{"compound": "regular As-As bond + N, near the Al2O3/In0.5Ga0.5As(001) interface, As-terminated", "system": "1.2 Å into the In0.5Ga0.5As from its upper (001) interface with Al2O3, arsenic-terminated (interface 1)", "method": "DFT-HSE06", "remark": "one site in one model; includes a wider rearrangement of the stack; this method missed its lab check", "(+1/-1) charge transition level above the VBM of In0.5Ga0.5As [eV]": 0.19}